[HSE06] InMoO4F in C2/m, monoclinic, under 6 GPa: theoretical band gap = 5.16 eV
[r2SCAN+D4] CuInSiS4 in I-4, tetragonal, (001)-plane biaxial strain: +1%: static permittivity = 9.0